First-principles data

Ti4CN3 (Pmmm), neutral Ti vacancy (site 1 of 3), 32-atom cell by DFT-LDA => mean outward relaxation of the nearest neighbours around the defect 0.044 Å, greatest distance moved by any host atom 0.067 Å
langasite-type Sr3Ga3Si2TaO14 by r²SCAN => calculated widest band gap in the vicinity of the Fermi level 4.707 eV, calculated energy gap between occupied and unoccupied states 4.707 eV